{"formula": "ordered Mg₀.₂₅Zn₀.₇₅Se", "sg": "P4̄3m", "case": "C incorporated on the Zn sublattice, ordered phase of the alloy", "xc": "hybrid DFT (HSE06)", "nearest-neighbor C-Se distance (charge state +2) [angstrom]": 2.04, "C off-site displacement, q = +2 [angstrom]": 0.04, "nearest-neighbor C-Se distance (charge state +1) [angstrom]": 1.94, "C off-site displacement, q = +1 [angstrom]": 0.53, "nearest-neighbor C-Se distance (charge state -1) [angstrom]": 1.96, "C off-site displacement, q = -1 [angstrom]": 1.57}
{"formula": "rutile SnO₂", "sg": "P4₂/mnm", "case": "Pd incorporated on the Sn sublattice, charge +1, spin 1/2, about C2v symmetry, nucleus: Sn with 6 O at 2.02 to 2.27 Å, 2.27 Å from the atom with the most spin, mean of 2 alike", "xc": "PBEsol on HSE06 geometries", "net unpaired spin inside the atomic Voronoi polyhedron [electrons]": -0.003}
{"formula": "initially bare α-quartz SiO2(0001), closed by siloxane bridges, after replacing 4.9 O per nm² by 2 Cl each", "case": "1.44 nm² cell", "xc": "r2SCAN+rVV10", "remark": "a rebuilt layer, which a real surface needn't reach", "number of broken back bonds per cell": 15}
{"formula": "Ru(0001) with a quarter monolayer of atomic oxygen adsorbed at hcp hollows in a (2×2) arrangement", "case": "surface Ru atom (bonded to O and 9 Ru, and to Mo of the adsorbate; 1.1 Å below the adsorbate-free surface's top heavy atom) beside intact adsorbed Mo(C6H6)2, adsorbate coverage of 0.99 per nm²", "xc": "RPBE ΔSCF on r2SCAN+rVV10 geometries", "remark": "its lab check passed, but had no case like this; partly dissociated, with a bond stretched by over 18%; at best metastable, as a reacted form is lower; a bond of the surface opens", "BE(Ru 3d5/2) relative to the Fermi edge with single-line experimental calibration [eV]": 280.00, "Ru 3d5/2 CLS relative to the substrate component [eV]": 0.00}
{"formula": "aniline adsorbed on Si(100)-(2×1), with one Br on each dimer atom", "case": "associative (non-dissociative) adsorption at 0.85 nm⁻²", "xc": "r2SCAN+rVV10", "surface deformation energy [eV]": 0.01, "distortion energy of the adsorbate, E_dist,ads [eV]": 0.01, "interaction energy of the strained adsorbate and surface in the distortion/interaction analysis [eV]": -0.49, "nonlocal correlation contribution to the adsorption energy (dispersion) [eV]": -0.27}
{"formula": "pristine copper (111) substrate", "case": "C atom (bonded to 3 H and C; one of 12 alike) of intact adsorbed Hf(OtBu)4, adsorbate coverage of 0.67 per nm²", "xc": "RPBE ΔSCF on r2SCAN+rVV10 geometries", "remark": "its lab check passed, but had no case like this; a charge-transfer final state, so the main line may lie higher", "BE(C 1s) relative to the Fermi edge with single-line experimental calibration [eV]": 284.79}
{"formula": "the aqueous equilibrium [Ge(OH)5]⁻ + C9H7NO ⇌ [Ge(C9H6NO)(OH)4]⁻ + H2O", "case": "ligand, in any protonation state: 8-hydroxyquinolinate", "xc": "ωB97M-V/C-PCM//B3LYP-D4 with no outer waters", "remark": "not checked against measurements, and ωB97M-V/SMD's mean absolute error on binding constants is 9.3 log units", "log10 equilibrium constant (25 °C)": 2.5}
{"formula": "gas-phase ion-pair formation e⁻ + VH(vinyl)3 → VH(vinyl)2⁺ (rearranged) + C2H3⁻ + e⁻", "xc": "CCSD(T)//ωB97X-D3(BJ)", "remark": "not checked against measurements; some of this molecule's thresholds have a large triples correction", "thermochemical onset at 0 K [eV]": 7.70}
{"formula": "GaN", "case": "complex formed by Al incorporated on the Ga sublattice and a N vacancy, spin state with total moment 0 μB for defect charge +3 and 1 μB for defect charge +2", "xc": "DD-r2SCAN + one-dimensional multiphonon theory with HSE06 coupling", "remark": "one charge is never the lowest (negative U); the pair isn't bound at some charges; from an extrapolated curve; other routes probably dominate; such values missed their lab check badly, and real capture can be far faster", "direct nonradiative multiphonon electron capture cross section at T = 300 K, initial charge state +3 [cm²]": 4.9e-22}
{"formula": "bare Al(111)", "case": "surface Al atom (bonded to H and 9 Al; 0.2 Å above the adsorbate-free surface's top heavy atom) beside the adsorbed product of the step NH3 → NH2* + H* (NH3 dissociates at a bond to H), coverage 0.91 per nm²", "xc": "r2SCAN+rVV10", "remark": "the product may have lower forms", "d(Al–H) [angstrom]": 1.63, "minimum Al–Al bond length [angstrom]": 2.75, "longest Al–Al bond [angstrom]": 3.01}
{"formula": "pristine Mo(110) slab", "case": "band of the rock of CH3 bonded to three Mo (the higher in wavenumber of 2 such; one mode per cell) at the reacting site before the step Me* → CH2* + H* (earlier: Me is adsorbed alone), 1.1 nm² per periodic cell", "xc": "DFT-PBEsol", "remark": "not checked against measurements", "I_IR per cell (E ⊥ surface) [km/mol]": 0.0}
{"formula": "adsorbed zinc cluster of 5 atoms on clean ZrN(100)", "case": "most stable three-dimensional or standing geometry", "xc": "r2SCAN+rVV10", "remark": "the program warned about an electronic state", "minimum intra-cluster Zn-Zn bond length [angstrom]": 2.45, "shortest distance to a surface N atom [angstrom]": 2.17, "net atomic charge summed over the cluster, Bader method [e]": -1.05, "Σm_Hirshfeld over the cluster atoms (spin only) [μB]": 0.0, "adhesion energy relative to the free cluster frozen in its supported geometry (positive = bound) [eV]": 4.51}
{"formula": "gas-phase dissociative electron attachment e⁻ + YH(NMe2)2 → Y(NMe2)2⁻ + H", "xc": "PBE0-D3(BJ)//ωB97X-D3(BJ)", "remark": "not checked against measurements", "thermochemical onset at 0 K [eV]": 2.29}
{"formula": "baddeleyite (ZrO₂)", "case": "complex formed by Nb incorporated on the Zr sublattice and Sc incorporated on the Zr sublattice, charge -1, spin 1/2, about C1 symmetry, nucleus: Nb with 7 O at 1.96 to 2.31 Å, part of the defect and with the most spin", "xc": "hybrid DFT (HSE06)", "remark": "not checked against measurements", "⁹³Nb quadrupole coupling constant e²Qq/h [MHz]": 123, "quadrupole asymmetry parameter": 0.29}
{"formula": "am-Ga₂O₃", "case": "O atom (bonded to 3 Ga at 1.90 to 1.92 Å), pristine, quenched model 7", "xc": "r2SCAN with semicore states", "remark": "such values missed their lab check; a learned potential made the glass", "¹⁷O quadrupolar coupling constant C_Q [MHz]": 5.59}
{"formula": "reaction Ni(acac)2* → Ni(CH3C(O)CHC(CH2)O)(acac)* + H* on Ni/Si-terminated NiSi(111) precovered with 3.9 CH3 per nm²", "case": "1.54 nm² cell, acac: acetylacetonate", "xc": "harmonic transition-state theory on rev-vdW-DF2", "remark": "this method missed its lab check on clean surfaces' barriers; any barrier to entering the layer is left out; may be too fast, as any rise to the separated fragments isn't counted", "log10 of the reactive sticking coefficient at 300 °C, neglecting site blocking by the layer": -4.7}
{"formula": "InAl3As4", "sg": "P-43m", "case": "Ge on As's site, an ordered alloy, in the growth that favours it most, with chemical potentials relative to the elements of 0 eV for Ge and -0.78 eV for As", "xc": "r2SCAN with HSE06 band edges", "remark": "not converged with the cell's size; not checked against measurements", "E_f(q = +1, E_F = E_VBM) [eV]": 1.29}
{"formula": "hydroxylated m-HfO₂(1̄11) with terminal and bridging OH coverages of 2.3 and 2.3 nm⁻²", "case": "surface O atom (bonded to Hf, and to Sb of the adsorbate; accepting an H bond from O; level with the adsorbate-free surface's top heavy atom) beside the adsorbed product of the step O-H* + Sb(NMe2)3 → O-Sb(NMe2)2* + HNMe2, adsorbate coverage of 0.76 per nm²", "xc": "r2SCAN ΔSCF on r2SCAN+rVV10 geometries", "remark": "its lab check passed, but had no case like this; the product may have lower forms; less sure, as electrons probably drifted into a level that the hole pulls down", "O 1s core-level binding energy (CLBE, from the surface's pre-adsorption vacuum level, aligned to one measured peak) [eV]": 535.43, "O 1s CLS relative to the substrate component [eV]": 0.22, "final-state contribution to the O 1s core-level shift relative to the substrate peak [eV]": 0.07}
{"formula": "NiCl₂* + H* → NiCl* + HCl* over the Al/Ni-terminated (110) face of NiAl at an initial H coverage of 12.8 nm⁻²", "case": "slab cell with a surface area of 0.94 nm²", "xc": "r2SCAN+rVV10//rev-vdW-DF2", "remark": "the same calculation in rev-vdW-DF2 missed its lab check on clean surfaces' barriers; the layer rearranges into a higher form than its reference, and a lower one may exist", "E_act vs. separately adsorbed reactants [eV]": 1.17, "E_a,rev (from separately adsorbed products) [eV]": 0.37, "coverage-induced shift of the transition-state energy from its clean-surface value, both relative to the gas phase [eV]": -0.19}
{"formula": "gaseous GaEtCl2", "case": "name: dichloro(ethyl)gallium", "xc": "binary-encounter-Bethe (BEB) theory on G0W0 levels//ωB97X-D3(BJ)", "remark": "not checked against measurements", "electron kinetic energy at the ionisation cross-section peak (E_peak) [eV]": 72}
{"formula": "gaseous W(CO)5(SMe2)⁺", "case": "doublet, cation of: pentacarbonyl(dimethyl sulfide)tungsten", "xc": "ωB97X-D3(BJ)", "q_Hirshfeld(W) [e]": 0.11, "lowest Hirshfeld charge on any carbonyl ligand [e]": 0.05, "most positive carbonyl ligand charge (Hirshfeld) [e]": 0.15, "Hirshfeld charge of the dimethyl sulfide ligand [e]": 0.41, "Hirshfeld spin on W": 0.60, "minimum Hirshfeld spin population on a single CO ligand": 0.00}
{"formula": "an O vacancy holding one H in amorphous In2O3 (in cells of 150 atoms)", "case": "mean over sites, Fermi level at the conduction band minimum, against ½O2 and ½H2", "xc": "HSE06 (relaxed in HSE06)", "remark": "a learned potential made the glass; not checked against measurements; some of its traps are shallow in r2SCAN, and may ionise in a larger cell", "energy of formation for charge state -1 [eV]": 4.97}
{"formula": "the reaction Al(CH3)F2* → Al(CH3)F* + F* on Pt(111)", "xc": "rev-vdW-DF2", "remark": "this method missed its lab check; a bond is so stretched that an adsorbate may be little more than its pieces; the top lies below the separated reactants or products", "activation barrier relative to the adsorbed reactant [eV]": 1.36}
{"formula": "AlH₃(N(CH₃)₃)* → AlH₂(N(CH₃)₃)* + H* on Al-terminated Ni₂Al₃(101̄1)", "xc": "rev-vdW-DF2", "remark": "this method puts whole depositions too far uphill", "energy of reaction with all species adsorbed separately [eV]": 0.09}